Calculated properties

r²SCAN gives Cl on O's site in wurtzite BeO (space group P63mc) a distance from the Cl atom to its nearest neighbour, Be (charge 0) of 1.96 Å, a displacement of the Cl atom from the lattice site (charge 0) of 0.04 Å, a distance from the Cl atom to its nearest neighbour, Be (charge -1) of 1.95 Å and a displacement of the Cl atom from the lattice site (charge -1) of 0.04 Å.